## Heusler NbCo2Al (space group Fm-3m)
GGA-PBEsol results
lattice parameter a: 5.890 Å
measured: a = 5.935 Å (L2_1)

## Sn4CuAuNi2 (space group P-3m1, no. 164), Bi_Sn defect (next to 3 Cu and 3 Ni), 1 in 16
r²SCAN results
lattice parameter a: 4.081 Å
unit-cell parameter c: 10.42 Å
doped-site bond distance d_avg, averaged over the 6 nearest neighbours: 2.717 Å
change in average atomic volume: 0.830 %

## VTiS3 (space group P21/m, no. 11)
r²SCAN results
lattice parameter a: 6.025 Å
b: 3.323 Å
unit-cell parameter c: 8.566 Å
density: 3.900 g/cm^3
⟨dNN⟩: 2.356 Å
lattice parameter β (conventional cell): 104.5 deg

## Cr5Te6Se2 (space group C2/m), Mn substituting for Cr (next to 1 Cr, 1 Se and 5 Te), 1 in 10
r²SCAN results
lattice parameter a: 12.37 Å
b: 7.809 Å
unit-cell parameter c: 8.998 Å
doped-site bond distance d_avg, averaged over the 7 nearest neighbours: 2.782 Å
change in average atomic volume: 0.278 %